Compound; Space group; Case; Method; Result
AgCa; Cmcm; -; LDA; "density of states within about 0.2 eV of the Fermi energy 0.589 states/eV per atom; average vF 5.343 10⁵ m/s"
Ni₂Co₂WFe₃; Cmm2; -; PBEsol; "density of states within about 0.4 eV of the Fermi energy 1.030 states/eV per atom; spin polarization around the Fermi energy -4.95 %; highest spin moment of any atom 2.245 μB; ΔH_mix relative to W₂CoNi (Pmmm) and Fe₂CoNi (Pmmm) -12.57 meV/atom"
SiP (silicon monophosphide); -; neutral P vacancy (VP) (site 1 of 3) in a sheet, supercell of 36 atoms; LDA; work function Φ 5.26 eV
Zr₃CN₂; P3̄m1; (101̄0) facet, thickness t = 8.5 Å; LDA; work function Φ 3.91 eV